With r2SCAN on r2SCAN+rVV10 geometries, we obtain for a free-standing (101) film of 6 cation layers cut from anatase (I41/amd) TiO2 (2×1 cell, bare, doped with 1 Zr for Ti per 39 Å² cell, dopants in the second cation layer) (remark: not checked against measurements) a solution energy (taking up monoclinic ZrO2 and giving off rutile TiO2) of 0.562 eV per Zr and a vacuum-level step change ΔΔE_vac (doped minus undoped, dopant side minus opposite side) of 0.09 eV.